{"formula": "pristine MgO(100)", "case": "surface Mg atom (bonded to 5 O, and to O of the adsorbate; 0.1 Å above the adsorbate-free surface's top heavy atom) beside intact adsorbed MeOH, θ = 0.71 nm⁻²", "xc": "PBEsol ΔSCF on r2SCAN+rVV10 geometries", "remark": "its calibration, in a metal, may not carry over", "core-level Mg 2p3/2 binding energy (from the vacuum level of the adsorbate-free surface, calibrated to one measured line) [eV]": 53.59}